Relaxed structures from a DFT study of these cases, among others:
- a bilayer of H-MoSeTe (Se-Mo-Te from the bottom) on H-MoSeTe (Te-Mo-Se from the bottom) in AbA BaB stacking; sites lettered from the bottom, anions in capitals
- a bilayer of H-MoSeTe (Se-Mo-Te from the bottom) on H-MoSeTe (Te-Mo-Se from the bottom) in AbA CbC stacking; sites lettered from the bottom, anions in capitals
- a bilayer of H-MoSeTe (Se-Mo-Te from the bottom) on H-MoSeTe (Te-Mo-Se from the bottom) midway between AbA BaB and AbA CbC stacking; sites lettered from the bottom, anions in capitals
- a bilayer of H-MoSeTe (Se-Mo-Te from the bottom) on H-MoSeTe (Te-Mo-Se from the bottom) in AbA AcA stacking; sites lettered from the bottom, anions in capitals
- a bilayer of H-MoSeTe (Se-Mo-Te from the bottom) on H-MoSeTe (Te-Mo-Se from the bottom) sliding from AbA BaB to AbA CbC stacking; sites lettered from the bottom, anions in capitals
- a bilayer of H-MoSeTe (Se-Mo-Te from the bottom) on H-MoSeTe (Te-Mo-Se from the bottom) with its upper layer shifted 1/6 of the cell's long diagonal from AbA AcA stacking; sites lettered from the bottom, anions in capitals
- a bilayer of H-MoSeTe (Se-Mo-Te from the bottom) on H-MoSeTe (Te-Mo-Se from the bottom) with its upper layer shifted 5/12 of the cell's long diagonal from AbA AcA stacking; sites lettered from the bottom, anions in capitals
- a bilayer of H-MoSeTe (Se-Mo-Te from the bottom) on H-MoSeTe (Te-Mo-Se from the bottom) with its upper layer shifted 7/12 of the cell's long diagonal from AbA AcA stacking; sites lettered from the bottom, anions in capitals

They can include metastable forms, forms that only their symmetry keeps from distorting, and reference structures, such as a clean host or a free molecule. Many lattices were held, and may come from another functional.

A free-standing sheet (2 Mo, 2 Se and 2 Te atoms), relaxed in r2SCAN+rVV10:
6
Lattice="2.9605 -1.7092 0 2.9605 1.7092 0 0 0 25" pbc="T T F"
Te 0 0 7.133
Mo 1.974 0 8.987
Se 0 0 10.596
Se 0 0 14.404
Mo 3.947 0 16.013
Te 0 0 17.867

A free-standing sheet (2 Mo, 2 Se and 2 Te atoms), relaxed in r2SCAN+rVV10 with the layers' lateral shift held:
6
Lattice="2.9605 -1.7092 0 2.9605 1.7092 0 0 0 25" pbc="T T F"
Te 0.004 0 7.266
Mo 1.974 0 9.119
Se 5.917 0 10.728
Se 0.991 0 14.272
Mo 4.934 0 15.881
Te 0.983 0 17.734

A free-standing sheet (2 Mo, 2 Se and 2 Te atoms), relaxed in r2SCAN+rVV10:
6
Lattice="2.9605 -1.7092 0 2.9605 1.7092 0 0 0 25" pbc="T T F"
Te 0 0 7.432
Mo 1.974 0 9.285
Se 0 0 10.894
Se 1.974 0 14.106
Mo 0 0 15.715
Te 1.974 0 17.568

A free-standing sheet (2 Mo, 2 Se and 2 Te atoms), relaxed in r2SCAN+rVV10 with the layers' lateral shift held:
6
Lattice="2.9605 -1.7092 0 2.9605 1.7092 0 0 0 25" pbc="T T F"
Te 5.919 0 7.407
Mo 1.974 0 9.26
Se 0.002 0 10.869
Se 2.465 0 14.131
Mo 0.493 0 15.74
Te 2.469 0 17.593

A free-standing sheet (2 Mo, 2 Se and 2 Te atoms), relaxed in r2SCAN+rVV10 with the layers' lateral shift held:
6
Lattice="2.9605 -1.7092 0 2.9605 1.7092 0 0 0 25" pbc="T T F"
Te 5.92 0 7.386
Mo 1.974 0 9.24
Se 0 0 10.848
Se 2.96 0 14.152
Mo 0.986 0 15.76
Te 2.961 0 17.614

A free-standing sheet (2 Mo, 2 Se and 2 Te atoms), relaxed in r2SCAN+rVV10 with the layers' lateral shift held:
6
Lattice="2.9605 -1.7092 0 2.9605 1.7092 0 0 0 25" pbc="T T F"
Te 0.001 0 7.408
Mo 1.974 0 9.262
Se 5.919 0 10.87
Se 3.455 0 14.13
Mo 1.48 0 15.738
Te 3.453 0 17.592

A free-standing sheet (2 Mo, 2 Se and 2 Te atoms), relaxed in r2SCAN+rVV10:
6
Lattice="2.9605 -1.7092 0 2.9605 1.7092 0 0 0 25" pbc="T T F"
Te 0 0 7.441
Mo 1.974 0 9.296
Se 0 0 10.903
Se 3.947 0 14.097
Mo 1.974 0 15.704
Te 3.947 0 17.559

A free-standing sheet (2 Mo, 2 Se and 2 Te atoms), relaxed in r2SCAN+rVV10 with the layers' lateral shift held:
6
Lattice="2.9605 -1.7092 0 2.9605 1.7092 0 0 0 25" pbc="T T F"
Te 5.918 0 7.259
Mo 1.973 0 9.113
Se 0.003 0 10.721
Se 4.931 0 14.279
Mo 2.961 0 15.887
Te 4.937 0 17.741

A free-standing sheet (2 Mo, 2 Se and 2 Te atoms), relaxed in rev-vdW-DF2:
6
Lattice="2.952 -1.7043 0 2.952 1.7043 0 0 0 25" pbc="T T F"
Te 0 0 7.14
Mo 1.968 0 9.011
Se 0 0 10.638
Se 0 0 14.362
Mo 3.936 0 15.989
Te 0 0 17.86

A free-standing sheet (2 Mo, 2 Se and 2 Te atoms), relaxed in rev-vdW-DF2 with the layers' lateral shift held:
6
Lattice="2.952 -1.7043 0 2.952 1.7043 0 0 0 25" pbc="T T F"
Te 0.004 0 7.268
Mo 1.968 0 9.139
Se 5.901 0 10.766
Se 0.987 0 14.234
Mo 4.92 0 15.861
Te 0.98 0 17.732

A free-standing sheet (2 Mo, 2 Se and 2 Te atoms), relaxed in rev-vdW-DF2:
6
Lattice="2.952 -1.7043 0 2.952 1.7043 0 0 0 25" pbc="T T F"
Te 0 0 7.44
Mo 1.968 0 9.311
Se 0 0 10.938
Se 1.968 0 14.062
Mo 0 0 15.689
Te 1.968 0 17.56

A free-standing sheet (2 Mo, 2 Se and 2 Te atoms), relaxed in rev-vdW-DF2 with the layers' lateral shift held:
6
Lattice="2.952 -1.7043 0 2.952 1.7043 0 0 0 25" pbc="T T F"
Te 5.902 0 7.414
Mo 1.969 0 9.284
Se 0.002 0 10.912
Se 2.458 0 14.088
Mo 0.491 0 15.716
Te 2.462 0 17.586

A free-standing sheet (2 Mo, 2 Se and 2 Te atoms), relaxed in rev-vdW-DF2 with the layers' lateral shift held:
6
Lattice="2.952 -1.7043 0 2.952 1.7043 0 0 0 25" pbc="T T F"
Te 5.903 0 7.393
Mo 1.969 0 9.264
Se 0 0 10.891
Se 2.952 0 14.109
Mo 0.983 0 15.736
Te 2.953 0 17.607

A free-standing sheet (2 Mo, 2 Se and 2 Te atoms), relaxed in rev-vdW-DF2 with the layers' lateral shift held:
6
Lattice="2.952 -1.7043 0 2.952 1.7043 0 0 0 25" pbc="T T F"
Te 0.001 0 7.421
Mo 1.968 0 9.293
Se 5.903 0 10.918
Se 3.445 0 14.082
Mo 1.476 0 15.707
Te 3.443 0 17.579

A free-standing sheet (2 Mo, 2 Se and 2 Te atoms), relaxed in rev-vdW-DF2:
6
Lattice="2.952 -1.7043 0 2.952 1.7043 0 0 0 25" pbc="T T F"
Te 0 0 7.46
Mo 1.968 0 9.332
Se 0 0 10.957
Se 3.936 0 14.043
Mo 1.968 0 15.668
Te 3.936 0 17.54

A free-standing sheet (2 Mo, 2 Se and 2 Te atoms), relaxed in rev-vdW-DF2 with the layers' lateral shift held:
6
Lattice="2.952 -1.7043 0 2.952 1.7043 0 0 0 25" pbc="T T F"
Te 5.901 0 7.263
Mo 1.968 0 9.134
Se 0.003 0 10.761
Se 4.917 0 14.239
Mo 2.952 0 15.866
Te 4.923 0 17.737

A free-standing sheet (2 Mo, 2 Se and 2 Te atoms), relaxed in optB86b-vdW:
6
Lattice="2.949 -1.7026 0 2.949 1.7026 0 0 0 25" pbc="T T F"
Te 0 0 7.136
Mo 1.966 0 9.008
Se 0 0 10.635
Se 0 0 14.365
Mo 3.932 0 15.992
Te 0 0 17.864

A free-standing sheet (2 Mo, 2 Se and 2 Te atoms), relaxed in optB86b-vdW with the layers' lateral shift held:
6
Lattice="2.949 -1.7026 0 2.949 1.7026 0 0 0 25" pbc="T T F"
Te 0.004 0 7.262
Mo 1.966 0 9.134
Se 5.895 0 10.761
Se 0.986 0 14.239
Mo 4.915 0 15.866
Te 0.979 0 17.738

A free-standing sheet (2 Mo, 2 Se and 2 Te atoms), relaxed in optB86b-vdW:
6
Lattice="2.949 -1.7026 0 2.949 1.7026 0 0 0 25" pbc="T T F"
Te 0 0 7.434
Mo 1.966 0 9.305
Se 0 0 10.933
Se 1.966 0 14.067
Mo 0 0 15.695
Te 1.966 0 17.566

A free-standing sheet (2 Mo, 2 Se and 2 Te atoms), relaxed in optB86b-vdW with the layers' lateral shift held:
6
Lattice="2.949 -1.7026 0 2.949 1.7026 0 0 0 25" pbc="T T F"
Te 5.896 0 7.407
Mo 1.966 0 9.278
Se 0.002 0 10.906
Se 2.456 0 14.094
Mo 0.491 0 15.722
Te 2.46 0 17.593

A free-standing sheet (2 Mo, 2 Se and 2 Te atoms), relaxed in optB86b-vdW with the layers' lateral shift held:
6
Lattice="2.949 -1.7026 0 2.949 1.7026 0 0 0 25" pbc="T T F"
Te 5.897 0 7.386
Mo 1.967 0 9.257
Se 0 0 10.885
Se 2.949 0 14.115
Mo 0.982 0 15.743
Te 2.95 0 17.614

A free-standing sheet (2 Mo, 2 Se and 2 Te atoms), relaxed in optB86b-vdW with the layers' lateral shift held:
6
Lattice="2.949 -1.7026 0 2.949 1.7026 0 0 0 25" pbc="T T F"
Te 0.001 0 7.411
Mo 1.966 0 9.284
Se 5.897 0 10.91
Se 3.442 0 14.09
Mo 1.474 0 15.716
Te 3.44 0 17.589

A free-standing sheet (2 Mo, 2 Se and 2 Te atoms), relaxed in optB86b-vdW:
6
Lattice="2.949 -1.7026 0 2.949 1.7026 0 0 0 25" pbc="T T F"
Te 0 0 7.448
Mo 1.966 0 9.321
Se 0 0 10.947
Se 3.932 0 14.053
Mo 1.966 0 15.679
Te 3.932 0 17.552

A free-standing sheet (2 Mo, 2 Se and 2 Te atoms), relaxed in optB86b-vdW with the layers' lateral shift held:
6
Lattice="2.949 -1.7026 0 2.949 1.7026 0 0 0 25" pbc="T T F"
Te 5.895 0 7.256
Mo 1.966 0 9.128
Se 0.003 0 10.755
Se 4.912 0 14.245
Mo 2.949 0 15.872
Te 4.918 0 17.744

A free-standing sheet (2 Mo, 2 Se and 2 Te atoms), relaxed in LDA:
6
Lattice="2.9054 -1.6775 0 2.9054 1.6775 0 0 0 25" pbc="T T F"
Te 0 0 7.178
Mo 1.937 0 9.035
Se 0 0 10.644
Se 0 0 14.356
Mo 3.874 0 15.965
Te 0 0 17.822

A free-standing sheet (2 Mo, 2 Se and 2 Te atoms), relaxed in LDA with the layers' lateral shift held:
6
Lattice="2.9054 -1.6775 0 2.9054 1.6775 0 0 0 25" pbc="T T F"
Te 0.003 0 7.327
Mo 1.936 0 9.184
Se 5.808 0 10.793
Se 0.971 0 14.207
Mo 4.843 0 15.816
Te 0.965 0 17.673

A free-standing sheet (2 Mo, 2 Se and 2 Te atoms), relaxed in LDA:
6
Lattice="2.9054 -1.6775 0 2.9054 1.6775 0 0 0 25" pbc="T T F"
Te 0 0 7.526
Mo 1.937 0 9.383
Se 0 0 10.994
Se 1.937 0 14.006
Mo 0 0 15.617
Te 1.937 0 17.474

A free-standing sheet (2 Mo, 2 Se and 2 Te atoms), relaxed in LDA with the layers' lateral shift held:
6
Lattice="2.9054 -1.6775 0 2.9054 1.6775 0 0 0 25" pbc="T T F"
Te 5.809 0 7.498
Mo 1.938 0 9.354
Se 0.002 0 10.965
Se 2.42 0 14.035
Mo 0.484 0 15.646
Te 2.424 0 17.502

A free-standing sheet (2 Mo, 2 Se and 2 Te atoms), relaxed in LDA with the layers' lateral shift held:
6
Lattice="2.9054 -1.6775 0 2.9054 1.6775 0 0 0 25" pbc="T T F"
Te 5.81 0 7.474
Mo 1.938 0 9.331
Se 0.001 0 10.94
Se 2.905 0 14.06
Mo 0.968 0 15.669
Te 2.907 0 17.526

A free-standing sheet (2 Mo, 2 Se and 2 Te atoms), relaxed in LDA with the layers' lateral shift held:
6
Lattice="2.9054 -1.6775 0 2.9054 1.6775 0 0 0 25" pbc="T T F"
Te 0.001 0 7.504
Mo 1.937 0 9.362
Se 5.81 0 10.97
Se 3.391 0 14.03
Mo 1.452 0 15.638
Te 3.389 0 17.496

A free-standing sheet (2 Mo, 2 Se and 2 Te atoms), relaxed in LDA:
6
Lattice="2.9054 -1.6775 0 2.9054 1.6775 0 0 0 25" pbc="T T F"
Te 0 0 7.555
Mo 1.937 0 9.414
Se 0 0 11.021
Se 3.874 0 13.979
Mo 1.937 0 15.586
Te 3.874 0 17.445

A free-standing sheet (2 Mo, 2 Se and 2 Te atoms), relaxed in LDA with the layers' lateral shift held:
6
Lattice="2.9054 -1.6775 0 2.9054 1.6775 0 0 0 25" pbc="T T F"
Te 5.809 0 7.316
Mo 1.937 0 9.174
Se 0.002 0 10.782
Se 4.84 0 14.218
Mo 2.905 0 15.826
Te 4.844 0 17.684

A free-standing sheet (2 Mo, 2 Se and 2 Te atoms), relaxed in r2SCAN+rVV10 with the layers' lateral shift held:
6
Lattice="2.9605 -1.7092 0 2.9605 1.7092 0 0 0 25" pbc="T T F"
Te 2.96 1.705 7.333
Mo 1.974 0 9.187
Se 2.961 -1.705 10.795
Se 2.96 0.423 14.205
Mo 0.987 0.427 15.813
Te 2.961 0.431 17.667
